{"formula": "glassy InGaZnO4", "case": "O atom (bonded to 1 In, 1 Ga and 1 Zn at 1.79 to 2.16 Å), quenched sample no. 5, free of defects", "xc": "HSE06 on r2SCAN geometries", "remark": "such values missed their lab check; a learned potential made the glass", "quadrupole coupling C_Q of ¹⁷O [MHz]": 5.18}